First-principles data

[r²SCAN+rVV10] KTl₃Te₂SeS (P2₁, monoclinic), temperature: 300: κ_L,c(300 K) from DFT (r2SCAN) + phonon BTE = 0.22 W/mK